Computed values

Task: estimate the r2SCAN result for a single Ar atom inserted into amorphous Ru$_{50}$Ta$_{50}$ (in one cell, at the most stable site, with nearby atoms Ta 2.55, Ru 2.63, Ta 2.64, Ta 2.76, Ru 2.89, Ta 2.90, Ta 3.24 Å away) (remark: a most stable site has a host atom moved to another place, and a lower one may have been missed; a learned potential made the glass).
Answer: ω$_{min}$ of the three Ar vibrational modes in the frozen-host approximation 154 cm^-1, middle of the three Ar normal-mode frequencies in a rigid host 186 cm^-1 and highest of the three Ar vibrational frequencies with host atoms fixed 248 cm^-1